DFT results

Formula & Case & Functional & Remark & Result \\
\hline
gas-phase abstraction Cu(Me-amd) + NH₂ → Cu(CH₃NC(CH₃)NCH₂) + NH₃ & Me-amd: N,N'-dimethylacetamidinate & ωB97X-D3(BJ) & - & ΔS‡ (298 K, 1 bar, doublet path, vs. separated reactants) -171.3 J/(mol K); zero-point energy correction to the activation enthalpy from separated reactants (doublet pathway) 6.0 kJ mol⁻¹ \\
freestanding HfO₂ membrane with (001) faces and 6 cation layers, derived from the antipolar orthorhombic Pbca polymorph & indexed on a 10.0 × 5.2 × 5.0 Å cell, bare, doped with 2 Al for Hf and 1 O vacancy per 52 Å² cell, dopants in the middle layers & r²SCAN on r²SCAN+rVV10 geometries & not checked against measurements; the doped film is only metastable & E_sol(Al) w.r.t. α-Al₂O₃ and monoclinic HfO₂ 1.392 eV per Al; doping-induced change in vacuum-level offset (absolute value) 0.42 eV \\